DFT results

Calculations on ordered Mg₀.₅Zn₀.₅O (space group #26) ([100] axis strained uniaxially by -2%) with PET-OMat-S+D3(BJ) (machine-learned potential) yield a minimum optical phonon frequency ω_min at the Γ point (imaginary modes negative) of 94.43 cm^-1.
With MACE-MPA-0 (machine-learned potential), we obtain for VO2 (space group I41/amd) a minimum optical phonon frequency ω_min at the Γ point (imaginary modes negative) of 88.30 cm^-1.
With PET-OMat-S (machine-learned potential), we obtain for Al₂Cu₃Pt₃ (space group #166) a minimum optical phonon frequency ω_min at the Γ point (imaginary modes negative) of 38.59 cm^-1.
Calculations on PtRuBe₂ (space group #123) (pressure: 2 GPa) with r2SCAN+rVV10 yield a minimum optical phonon frequency ω_min at the Γ point (imaginary modes negative) of 117.8 cm^-1.
Calculations on zinc-blende copper(I) bromide ([111] axis strained uniaxially by +2%) with GFN1-xTB (tight binding) yield a minimum optical phonon frequency ω_min at the Γ point (imaginary modes negative) of 165.7 cm^-1.
With GGA-PBEsol, we obtain for MgGeNSb (space group #156) a minimum optical phonon frequency ω_min at the Γ point (imaginary modes negative) of 100.9 cm^-1.
With SevenNet-0 (machine-learned potential), we obtain for Ni4MnGe3 (space group I4/mmm) a minimum optical phonon frequency ω_min at the Γ point (imaginary modes negative) of -98.21 cm^-1.
With r2SCAN+D3(BJ)-ATM, we obtain for SnO2 (space group I-42d) a minimum optical phonon frequency ω_min at the Γ point (imaginary modes negative) of 119.5 cm^-1, a mean electronic dielectric constant ε_∞ of 2.806, a zero-frequency electronic refractive index (directional average) of 1.675 and an extraordinary minus ordinary refractive index of -0.012. Experiment gives SnO2 (cassiterite, P42/mnm) a size of the birefringence of 0.1 (single crystal, at 589 nm). Experiment gives SnO2 (rutile, P42/mnm) an electronic permittivity of 3.9 and a refractive index of 2.006.
Calculations on TlMnNi₂ (space group #225) with WC yield a minimum optical phonon frequency ω_min at the Γ point (imaginary modes negative) of 165.4 cm^-1.
Calculations on Cu₂AgPt (space group #166) with EAM (force field) yield a minimum optical phonon frequency ω_min at the Γ point (imaginary modes negative) of 31.19 cm^-1.
With PBE+D3(BJ), we obtain for β-H₂CdO₂ ([0001] axis strained uniaxially by -0.5%) a minimum optical phonon frequency ω_min at the Γ point (imaginary modes negative) of 233.2 cm^-1, a mean electronic dielectric constant ε_∞ of 3.543, a zero-frequency electronic refractive index (directional average) of 1.882 and an extraordinary minus ordinary refractive index of -0.209. When unstrained H2CdO2 (P-3m1) is measured, the refractive index is 1.802 (at 589 nm, middle principal value).
Calculations on diplatinum silicide (space group #139) (under biaxial strain of +3.6% in the (110) plane) with GGA-PBEsol yield a minimum optical phonon frequency ω_min at the Γ point (imaginary modes negative) of 107.0 cm^-1.
Calculations on V₃Al₃N₈ (space group #174) with PET-OMat-S (machine-learned potential) yield a minimum optical phonon frequency ω_min at the Γ point (imaginary modes negative) of 80.07 cm^-1.
With GFN1-xTB (tight binding), we obtain for SiGe (space group P3m1) (-0.8% biaxial strain in the (0001) plane) a minimum optical phonon frequency ω_min at the Γ point (imaginary modes negative) of 47.35 cm^-1.
With GGA-PBE, we obtain for AlGa₂P₃ (space group #119) (pressure: 4 GPa) a minimum optical phonon frequency ω_min at the Γ point (imaginary modes negative) of 94.64 cm^-1.
Calculations on Ni₂SiAl (space group #123) with MACE-MPA-0 (machine-learned potential) yield a minimum optical phonon frequency ω_min at the Γ point (imaginary modes negative) of 119.5 cm^-1.
With PET-OMat-S (machine-learned potential), we obtain for ordered ZnTe₀.₅S₀.₅ (space group #115) a minimum optical phonon frequency ω_min at the Γ point (imaginary modes negative) of 63.19 cm^-1.
With EAM (force field), we obtain for PdPtFe₂ (space group #47) a minimum optical phonon frequency ω_min at the Γ point (imaginary modes negative) of 81.79 cm^-1.
Calculations on TiBi₂PbO₆ (space group #146) ((0001) in-plane biaxial strain of +2%, no out-of-plane cell relaxation) with GGA-PBEsol yield a minimum optical phonon frequency ω_min at the Γ point (imaginary modes negative) of 71.03 cm^-1, a mean electronic dielectric constant ε_∞ of 7.425, a zero-frequency electronic refractive index (directional average) of 2.725 and an extraordinary minus ordinary refractive index of -0.248.
With MACE-MPA-0 (machine-learned potential), we obtain for Ga2AlSb3 (space group Imm2) (+3% uniaxial strain along [100], other dimensions held) a minimum optical phonon frequency ω_min at the Γ point (imaginary modes negative) of 62.65 cm^-1.
With PET-OMat-S (machine-learned potential), we obtain for zinc-blende boron arsenide (+2.25% shear deformation between [001] and [110]) a minimum optical phonon frequency ω_min at the Γ point (imaginary modes negative) of 677.6 cm^-1.
Calculations on MgCdSe2 (space group P63mc) with PET-MAD-S 1.6 (machine-learned potential) yield a minimum optical phonon frequency ω_min at the Γ point (imaginary modes negative) of 31.93 cm^-1.
Calculations on a two-dimensional (2D) nanosheet of TaSbBr (fixed TaAsBr cell) with MACE-MPA-0 (machine-learned potential) yield a minimum optical phonon frequency ω_min at the Γ point (imaginary modes negative) of 74.68 cm^-1.
With MACE-MPA-0 (machine-learned potential), we obtain for BAl₂AsSb₂ (space group #8) a minimum optical phonon frequency ω_min at the Γ point (imaginary modes negative) of 74.95 cm^-1.